amorphous InGaZnO4 of low density (4.75 g/cm³), Zn atom (bonded to 4 O; 3.38 Å from the defect) at an O vacancy holding one H (charge -1; as H on metal; the missing O was bonded to 1 In, 2 Ga and 1 Zn; nearest metals Ga at 1.9 Å, Ga at 2.2 Å, In at 2.3 Å, Ga at 2.9 Å and Zn at 3.0 Å); HSE06 on r2SCAN geometries (remark: such values missed their lab check; a learned potential made the glass; metals trap two of the electrons, and in HSE06 such forms are almost never as stable as charge +1); QCC C_Q for Zn-67: 18.4 MHz